Computed values

[LAK] VMoP2I2 in #187: density of states within about 0.2 eV of the Fermi level = 0.307 states/eV per atom, spin polarisation near the Fermi level = 95.84 %, largest spin moment on one atom = 1.683 μB
[LDA] Al2Ni in #139, biaxially strained by +1% in the (001) plane, cell otherwise fixed: density of states within about 0.2 eV of the Fermi level = 0.261 states/eV per atom, mean Fermi velocity = 8.199 10⁵ m/s